Computed values

formula  symmetry  case  method  remark  result
reaction Al(CH3)* → Al* + CH3* on Al/Sc-terminated Al3Sc(111) precovered with 13.8 Al per nm²  -  slab cell with a surface area of 1.16 nm²  RPBE//rev-vdW-DF2  -  activation energy from the adsorbed reactant 1.09 eV; transition-state energy relative to the separately adsorbed products 0.50 eV; ΔΔE_TS (covered − clean, each vs. gas phase) 0.00 eV
amorphous In-Ga-Zn-O (In:Ga:Zn = 2:1:1)  -  In atom (bonded to 5 O; 3.41 Å from the defect) at interstitial H (charge -1; as a hydroxyl; nearest metals Ga at 2.4 Å, Zn at 2.5 Å, In at 2.6 Å, Zn at 2.7 Å and Ga at 3.1 Å)  DFT-r2SCAN  such values missed their lab check, which had only other elements; a learned potential made the glass; metals trap two of the electrons, and in HSE06 such forms are almost never as stable as charge +1; includes a lasting rearrangement of the glass  ¹¹⁵In quadrupole coupling C_Q (eQV_zz/h) -174 MHz; EFG asymmetry parameter η 0.74
the fcc Al(111) / 7 atomic planes of Ti-terminated rock-salt TiN(111) / fcc Al(111) junction  -  listed from the bottom up, strained by up to 3.7%, close-packed rows parallel, the two leads twinned  PBEsol + Landauer transport  the same calculation in r2SCAN missed its lab check on sharp joins of pure metals; an idealized interface  areal resistance 8.66 fΩ m²; R̄ 92.5 %; area-normalised Landauer conductance, G/A 0.1068 ×10¹⁵ S/m²
Al$_{3}$V (vanadium trialuminide)  #139  interstitial vanadium, V-V dumbbell centred on the V sublattice, lowest-energy variant found, D0_22 (Al3Ti-type)  DFT-r2SCAN  -  relaxation volume V$_{rel}$ calculated with a supercell of 108 lattice sites 25.4 Å^3
gaseous PH(NEtMe)  -  name: (ethylmethylamido)hydridophosphorus  ωB97M-V//ωB97X-D3(BJ)  not checked against measurements  adiabatic electron affinity (AEA) 0.75 eV
OH-terminated amorphous HfO$_{2}$ (6.7 OH nm⁻²)  -  C atom (bonded to 2 C and S) of intact adsorbed PhSH, 0.84 nm⁻² coverage  r²SCAN ΔSCF on r²SCAN+rVV10 geometries  its lab check passed, but had no case like this; one small patch, and a learned potential made the glass  C 1s XPS peak position on a binding-energy scale zeroed at the adsorbate-free surface's vacuum level and calibrated with one measured line 290.49 eV
isolated O adatom on an unsupported SnO monolayer  -  -  DFT-HSE06  not checked against measurements  ΔH$_{f}$(q = 0) vs O$_{2}$ gas -1.03 eV; E^f(q = 0) at the Sn-rich limit 1.32 eV; E^f(q = 0) at the O-rich limit -1.03 eV
gas-phase DEA pathway from (SiH$_{3}$)$_{2}$O to the fragment anion SiH$_{3}$O⁻ and its neutral counterpart SiH$_{3}$  -  -  B2GP-PLYP-D3(BJ)//ωB97X-D3(BJ)  not checked against measurements  thermodynamic threshold energy at 0 K 2.32 eV
bare TiC(100) surface  -  MoF6 adsorbed, in-plane cell area 1.21 nm²  transition-state theory on optB88-vdW//r²SCAN+rVV10  not checked against measurements  Arrhenius activation energy of molecular desorption at 250 °C 2.54 eV; log10(k$_{des}$/s⁻¹) for molecular desorption at 150 °C -12.0; log10(k$_{des}$/s⁻¹) for molecular desorption at 250 °C -6.2; log10(k$_{des}$/s⁻¹) for molecular desorption at 350 °C -2.2; log10(k$_{des}$/s⁻¹) for molecular desorption at 450 °C 0.6
gaseous Zn(tBu)2⁻  -  doublet, anion of: bis(tert-butyl)zinc  ωB97X-D3(BJ)  the ion is at best metastable  distance from central Zn to ligand C 2.068 Å; ∠C–Zn–C 126 deg
gaseous IrCl(PF3)  -  name: chloro(trifluorophosphine)iridium  binary-encounter-Bethe (BEB) theory on Hartree-Fock orbitals with an ωB97M-V threshold  not checked against measurements; its ionization threshold is unsure; Hartree-Fock's electronic state may differ from DFT's  ⟨σ$_{ion}$ v⟩ for Maxwellian electrons at kT_e = 2 eV 2.7e-16 m³/s; ⟨σ$_{ion}$ v⟩ for Maxwellian electrons at kT_e = 3 eV 2.3e-15 m³/s; ⟨σ$_{ion}$ v⟩ for Maxwellian electrons at kT_e = 5 eV 1.5e-14 m³/s; ⟨σ$_{ion}$ v⟩ for Maxwellian electrons at kT_e = 10 eV 8.3e-14 m³/s
wurtzite-type GaN with scandium on 25% of the cation sites, segregated to every second (0001) plane  -  no applied stress, Ga$_{36}$Sc$_{12}$N$_{48}$ supercell, polarization reversed uniformly by way of the layered hexagonal phase  HSE06 on r²SCAN+rVV10 geometries  not checked against measurements  energy barrier for polarization reversal 291.1 meV per formula unit